DFT results

Calculations on W3TaSe5Te3 in Pm (+1.5% uniaxial strain along [100]) with PBE+D3(BJ) (remark: doubtful: the cell may not be fully relaxed) yield a lattice constant b of 3.386 Å, a lattice constant c of 13.10 Å, a density of 9.475 g/cm³, a mean distance to the nearest neighbour of 2.597 Å, a shortest distance from Te to its first shell of neighbours of 2.722 Å and a longest distance from Te to its first shell of neighbours of 2.777 Å. Calculations on Cu3Au3Sb2 in Pmm2 with DFT (LDA) (remark: doubtful) yield a lattice constant b of 5.545 Å.